We ran r2SCAN on monoclinic Co3NCl2I (Pm, No. 6) and found that its net magnetization is 0.71 μB per atom.
We ran HSE06 on wolframite-type MoNiO4 (P2/c, No. 13) (+2.4% uniaxial strain parallel to [100]) (remark: not the ground state) and found that its net magnetization is 0.33 μB per atom.
We ran PBEsol on orthorhombic IrCoNb2Zr2Si4 (C222, No. 21) and found that its net magnetization is 0.10 μB per atom.
We ran WC on tetragonal Ni4Mn (I4/m, No. 87) and found that its net magnetization is 1.11 μB per atom. In the lab, Ni0.8Mn0.2 (alloy) shows a saturation moment per atom of 0.43 μB (96 K, at elevated temperature, not extrapolated to 0 K, magnetization).
We ran PBEsol+SOC on cubic Cu3Ti (Pm-3m, No. 221) and found that its net magnetization is 0.24 μB per atom.
We ran r2SCAN+rVV10 on tetragonal TaFeO4 (I-4m2, No. 119) ((001) in-plane biaxial strain of -3.6%) and found that its net magnetization is 0.00 μB per atom.
We ran r2SCAN+D3(BJ) on ZrNb2ReS8 (P3m1) (+1.6% biaxial strain in the (0001) plane) and found that its net magnetization is 0.13 μB per atom.
We ran PBEsol on Zn3CoN (P4/mmm) (+1% uniaxial strain along [001]) and found that its net magnetization is 0.12 μB per atom.
We ran HSE06 on GdAlTe2 (P1) and found that its net magnetization is 1.75 μB per atom.
We ran PBEsol+SOC on tetragonal VAgBaLiSe4 (I-4, No. 82) and found that its net magnetization is 0.13 μB per atom.
We ran HSE06 on orthorhombic MnTe (Cmc21, No. 36) ((100) in-plane biaxial strain of -1.2%) and found that its net magnetization is 0.00 μB per atom.
When L12 MnNi3 (Pm-3m) is calculated with r2SCAN+SOC, the net magnetization is 1.38 μB per atom. In experiments on it, the saturation moment per atom is 1.1 μB (Cu3Au(L1_2) type, ordered, extrapolated to 0 K, highest reported value).